{"compound": "germanium (111) surface, fully chlorine-terminated with one Cl per top Ge atom, after adsorbing 4.8 Cl per nm²", "system": "1.25 nm² surface cell", "method": "r²SCAN+rVV10", "remark": "a rebuilt layer, which a real surface needn't reach; from a provisional projection", "mean Cl-Ge ICOHP (added Cl bonded to 1 Ge) [eV]": -6.59, "mean Cl-Ge bond order ICOBI (added Cl bonded to 1 Ge)": 0.92}